Simulation summary

Compound; System; Method; Result
the product complex of the gas-phase ligand exchange Co(CH2CHCH2)(CO)3 + SiH2I2 → CoI(CO)3 + SiH2ICH2CHCH2; singlet; ωB97X-D3(BJ); "d(Si–C) for the bond formed by the reaction 1.87 Å; Mayer bond order of the Si–C bond formed in the reaction 1.05"
first transition state in the aqueous cleavage of the Si-C bond of Si(OH)2F-CH2SiH3 (a cluster model of SiC or SiCO) by H3PO4; "3 further explicit waters, etchant at 1 mol/L, associative path; at this point: Si-O forms"; B3LYP-D4/C-PCM; "Si–C distance to the leaving group 1.855 Å; abs(ν_imag) 72 cm-1; silicon–oxygen separation along the forming bond 2.190 Å; ∠(incoming group···central atom–leaving group) 84 degrees"
TS2 for HF2⁻-mediated Si–C bond cleavage of Si(OH)3–CH3 in water, a cluster model of a low-k organosilicate; "no further explicit waters, etchant at 1 mol/L, associative path; at this point: Si-C breaks and H transfer"; B3LYP-D4/C-PCM; "Si–C distance to the leaving group 2.288 Å; abs(ν_imag) 976 cm-1"
first intermediate in the aqueous cleavage of the Si-C bond of SiF3-C(SiH3)3 (a cluster model of SiC or SiCO) by F⁻; "3 further explicit waters, etchant at 1 mol/L, associative path; at this point: adduct"; B3LYP-D4/C-PCM; Si–C distance to the leaving group 1.876 Å